Simulation summary

compound & system & functional & remark & fixed-geometry +1 → 0 level above the valence-band edge of 4H-SiC [eV] & lattice relaxation energy following the vertical +1 → 0 transition [eV] & fixed-geometry 0 → +1 level above the valence-band edge of 4H-SiC [eV] & lattice relaxation energy following the vertical 0 → +1 transition [eV] & ΔQ between the relaxed geometries of charge states +1 and 0 [amu^½ Å] \\
\hline
C vacancy near the interface of SiO2 on 4H-SiC(11-20) & 4-fold Si-coordinated site in 4H-SiC, 5.3 Å away from interface 2 & HSE06 & one site in one model; this method missed its lab check & 2.29 & 0.70 & 0.86 & 0.74 & 2.4 \\